When an V atom inserted into amorphous Ta₃₆Si₁₄N₅₀ (relaxed from the largest voids, mean over sites) is calculated with r2SCAN meta-GGA (remark: not checked against measurements; a learned potential made the glass; the glass settled further at some sites), the solution energy (against bulk V) is -0.67 eV.

When a Ga atom (bonded to 4 O at 1.81 to 1.87 Å) (the higher in coupling of 2 such) in Ga₂O₃ in the amorphous phase (defect-free, quenched sample 1) is calculated with LAK on r2SCAN geometries (remark: such values missed their lab check; a learned potential made the glass), the quadrupole coupling C_Q of ⁷¹Ga is 19.2 MHz.

We ran B2GP-PLYP-D3(BJ)//ωB97X-D3(BJ) on the gas-phase dissociative electron attachment e⁻ + ZrCl2Br2 → ZrClBr2⁻ + Cl (remark: not checked against measurements; a ground state's spin is unsure) and found that its thermochemical threshold energy at 0 K is 3.56 eV.

When the reactant complex of the gas-phase ligand exchange Mo(N(CH3)2)4 + Al(CH3)2Cl → Mo(N(CH3)2)3Cl + Al(N(CH3)2)(CH3)2 (singlet) is calculated with ωB97M-V//ωB97X-D3(BJ) (ωB97X-V for some structures) (remark: not checked against measurements), the enthalpy at 298 K relative to the separated reactants is -135.4 kJ/mol.

We ran HSE06 on r2SCAN geometries on a Ga atom (bonded to 4 O; 3.46 Å from the defect) at an O vacancy (charge +2; the missing O was bonded to 2 In and 1 Ga; nearest metals In at 2.3 Å, Ga at 2.4 Å, In at 2.4 Å, In at 2.7 Å and Ga at 3.5 Å) in a-InGaZnO (In:Ga:Zn = 2:1:1) (remark: such values missed their lab check; a learned potential made the glass; includes a lasting rearrangement of the glass) and found that its quadrupole coupling C_Q of ⁷¹Ga is 18.5 MHz.

We ran r2SCAN+rVV10 on a C atom (bonded to O and W; one of 5 alike) of intact adsorbed W(CO)6 on Mo(110) with half a monolayer of O adsorbed at three-fold hollows in a (2×1) pattern (coverage 0.89 per nm²) (remark: at best metastable, as a reacted form is lower) and found that its bond length C-O is 1.15 Å, its bond length C-W is 2.01 Å and its height above the adsorbate-free surface's top heavy atom is 4.1 Å.

We ran r2SCAN meta-GGA on InAs (indium(III) arsenide) [F4̄3m, No. 216] (in tension along [111], other stresses relaxed) and found that its stiffness of the softest long-wavelength acoustic wave (at 15% tensile strain) is 11.4 GPa.

When the reaction Si-CH3 + HCl → Si-Cl + CH4 of one molecule with one Si-CH3 bond in porous OSG (SiCOH) with CH3/Si = 2/3 (Si₂₇C₁₈O₄₅H₅₄ cell) (at the bond with the lowest transition state found) is calculated with r2SCAN on r2SCAN+rVV10 geometries (remark: barely checked against measurements; the glass is a bond-switching model; probably about 0.2 eV too low, to judge by coupled cluster on molecules), the activation barrier (from the molecule's lowest state beside the bond) is 1.85 eV.

When the gas-phase electron-impact dissociative ionization AlH₂(NCO) + e⁻ → NCO⁺ + AlH₂ + 2e⁻ is calculated with CCSD(T)//ωB97X-D3(BJ) (remark: not checked against measurements), the thermochemical threshold energy at 0 K is 17.04 eV.

We ran ωB97X-D3(BJ) on the reactant complex of the gas-phase reaction CH3CH2SH + Si(OH)(OSiH3)3 → H2O + Si(OSiH3)3(SCH2CH3) (singlet; second reactant: a molecular model of a lone silanol; surface modeled: silica) and found that its H-S distance (bond that the reaction breaks) is 1.34 Å, its H-S Mayer bond order (bond that the reaction breaks) is 0.97, its Si-O distance (bond that the reaction breaks) is 1.63 Å, its Si-O Mayer bond order (bond that the reaction breaks) is 1.33, its H-O distance (bond that the reaction forms) is 3.91 Å and its H-O Mayer bond order (bond that the reaction forms) is 0.00.

We ran r2SCAN+rVV10 with HSE06 band edges + a hydrogenic model with r2SCAN's band mass on interstitial Zn in 1T-HfS2 [P-3m1] (in the growth that favours it most, with chemical potentials relative to the elements of -0.1 eV for Zn) (remark: a lower state may be missing; not checked against measurements) and found that its formation energy with Fermi level at valence band top (charge +1) is -0.70 eV and its formation energy with Fermi level at valence band top (charge 0) is 1.12 eV.

When B on Si's site next to interstitial Cu in diamond cubic Si [Fd-3m] (in its lowest form at each charge) is calculated with HSE06 hybrid DFT, the lowest principal value of the elastic dipole (positive if it expands the crystal) (charge 0) is -7.4 eV, the middle principal value of the elastic dipole (positive if it expands the crystal) (charge 0) is -5.9 eV and the highest principal value of the elastic dipole (positive if it expands the crystal) (charge 0) is -5.9 eV.